Computed values

r2SCAN gives CuNiS₂ (Cmc2₁) a DOS at EF of 0.14 per eV per atom. r2SCAN gives Th₂Cr₂C₃ (C2/m) a Th-site Vzz of 53.1 ×10²¹ V/m², an EFG asymmetry (Th) of 0.85, a Th NQCC (absolute value) of 3996 MHz, a highest-frequency Th NQR line of 1082 MHz, a Cr-site Vzz of -6.98 ×10²¹ V/m² and an EFG asymmetry (Cr) of 0.27. r2SCAN gives ordered Cs₀.₂₅Na₀.₅Li₀.₂₅H (Cmcm) a DOS effective mass md* of the conduction band of 2.5 m_e, a 300 K effective density of conduction-band states NC of 9.7e+19 cm^-3, a spacing of the two lowest CBs of 0.33 eV, an effective mass (holes) of 1.8 m_e, a m*_DOS,h of 2.2 m_e and an effective density of states in the valence band at 300 K of 8.2e+19 cm^-3. r2SCAN+rVV10 gives CaLa₂P₂ (P4/mbm) a La NQCC (absolute value) of 62.7 MHz, a highest-frequency La NQR line of 13.4 MHz, a P-site Vzz of -0.79 ×10²¹ V/m² and an EFG asymmetry (P) of 0.08. r2SCAN gives LaRu₂Ga₂C (P4/mmm) an ε″ (interband, 3 eV) of 9.8 and an ε″ (interband, 5 eV) of 8.7. r2SCAN gives SrAgAl₃ (Cmcm) an Ag 4d orbital occupancy per atom of 9.8, a normalized first moment of the occupied Ag 4d projected density of states about EF of -5.61 eV, an Al 3p orbital occupancy per atom of 2.5 and a normalized first moment of the occupied Al 3p projected density of states about EF of -2.79 eV. r2SCAN gives YIn (Pnma) a CIELAB lightness L* of 79, a colour parameter a* of -1, a yellowness (b*) of 4 and a C* value in CIELAB color space of 4. r2SCAN gives zinc(II) sulfate (Pnma) a S NQCC (absolute value) of 1.62 MHz and a highest-frequency S NQR line of 0.928 MHz. r2SCAN shifted to the HSE06 gap + spin-orbit coupling gives Rb₄BiF (Cmcm) an a-axis refractive index at 589 nm of 2.35, a refractive index nb at 589 nm of 2.36 and a refractive index n in the crystallographic c direction at λ = 589 nm of 2.08. r2SCAN predicts that Sr₂MgNi₄Sn₃ (P-4m2) has an average volume per atom of 21 Å³ per atom. r2SCAN predicts that Co4AuSe8 (F-43m) has an ε″ (interband, 0.5 eV) of 29, an ε″ (interband, 0.75 eV) of 44, an ε″ (interband, 1 eV) of 14, an ε″ (interband, 1.25 eV) of 15, an ε″ (interband, 1.5 eV) of 14 and an ε″ (interband, 2 eV) of 12. r2SCAN gives ordered VFe₂Ge₀.₅Si₀.₅ (P4/mmm) an average net Bader charge per V atom of 0.97 e, an average net Bader charge per Fe atom of -0.31 e, an average net Bader charge per Ge atom of -0.43 e and an average net Bader charge per Si atom of -0.27 e. r2SCAN gives AgZn (Cm) a mean imaginary part of the interband dielectric function from 800 to 2500 nm of 37. r2SCAN predicts that NiRh₃B₂ (C2/m) has an average Bader volume per Ni atom of 10.0 Å3, an average Bader volume per Rh atom of 14.8 Å3 and an average Bader volume per B atom of 6.5 Å3. r2SCAN+U+rVV10 gives HgMnBr₃ (C2/m) a hole effective mass mh* at 7° to the [10−1] axis of 1.5 m_e, a hole effective mass mh* at 13° to the [101] axis of 6.8 m_e and a hole mass along the b-axis of 12 m_e. r2SCAN gives Tl₂SrNpF₈ (Pmmm) a magnitude of the Np spin magnetic moment with spin-orbit coupling of 2.49 Bohr magnetons and a total spin moment M_spin with spin–orbit coupling (SOC) of 2.88 μB per formula unit.